Task: estimate the r2SCAN+U result for NiMnIO6 in C2/c.
Answer: formation energy -1.00 eV per atom

Task: estimate the r²SCAN result for Zn11AgCa in C2/m, #12.
Answer: formation energy -0.14 eV per atom

Task: estimate the r²SCAN result for YPdGe2 in Immm.
Answer: formation energy -0.80 eV per atom

Q: What does r2SCAN+U give for MgInNpCl6 in P-31c?
A: The formation energy is -1.97 eV per atom.